Calculated properties

At the DFT (r2SCAN) level, Hg substituting for In in Mg9AgIn2 (space group P4/mmm) (1 in 8) shows an a-axis length of 4.386 Å, a c of 13.29 Å, an avg. dopant–NN distance (12 neighbors) of 3.112 Å and a ΔV$_{atom}$/V$_{atom}$ of -0.586 %. According to DFT (r2SCAN), a Lu$_{Y}$ center in hexagonal MgYCu (space group P-62m, hexagonal) (with 11.1% lutetium) has an a-axis length of 7.433 Å, a c of 3.983 Å, an avg. dopant–NN distance (11 neighbors) of 3.148 Å and a ΔV$_{atom}$/V$_{atom}$ of -0.649 %. At the DFT (r2SCAN) level, orthorhombic Pt$_{3}$Ni$_{2}$CuAl$_{6}$ (space group Cmmm, orthorhombic) shows an a-axis length of 5.784 Å, a lattice parameter b of 17.47 Å and a c of 3.178 Å. At the hybrid DFT (HSE06) level, B substituting for C in AcCN2F (space group P21/m) (1 in 6) shows an a-axis length of 5.513 Å, a lattice parameter b of 4.127 Å, a c of 6.694 Å, an avg. dopant–NN distance (2 neighbors) of 1.326 Å and a ΔV$_{atom}$/V$_{atom}$ of 0.540 %.